Computed values

* Sr2CuWO6 (space group Fm-3m): PBE (remark: doubtful: it includes the strain energy of another functional's geometry) enthalpy of formation -2.20 eV/atom